Computed values

Calculations on a Si atom (bonded to 4 Si at 2.33 to 2.36 Å; 2.6 Å from the defect's centre; 6.5 Å into the Si from the interface) at interstitial H (charge -1; 9.1 Å into the Si from the interface) in a stack of model 2 of the SiO$_{2}$/Si(001) interface with PBEsol ΔSCF on HSE06 geometries (remark: atoms' shifts narrowly missed their lab check; one small model of the interface; the frozen core made Si's shifts 12% too large in test molecules) yield a Si 2p binding energy minus its mean over interior atoms of the silicon without the defect of -0.47 eV, a silicon 2p chemical shift excluding final-state screening, referred to the average photoemission line inside the Si without the defect of -0.44 eV and a final-state relaxation part of the Si 2p chemical shift vs. the average line inside defect-free silicon of -0.03 eV.

Calculations on SiHCl$_{3}$ adsorbate on a clean TiO$_{2}$(101) substrate (anatase phase) (coverage 0.86 per nm², reacted: split into SiHCl2 (on O and Ti) and Cl (on Ti), 1 Si-Cl bond opened) with ωB97M-V//r²SCAN+rVV10 (remark: not checked against measurements; other products may be lower) yield a reactive chemisorption energy, gas-phase reference (negative = exothermic) of -1.81 eV.

Calculations on the gas-phase ion-pair formation e⁻ + InCl3(NCMe) → InCl3⁻ + MeCN⁺ + e⁻ (NCMe: acetonitrile) with PBE0-D3(BJ)//ωB97X-D3(BJ) (remark: not checked against measurements) yield a 0 K thermochemical limit for the reaction of 10.26 eV.

With HSE06 on r²SCAN geometries (VASP), we obtain for C-site Sc at the (111) ISF in C in No. 227 (q = -1) (remark: not checked against measurements) a segregation energy at the site closest to the fault plane (negative = bound) of -1.010 eV.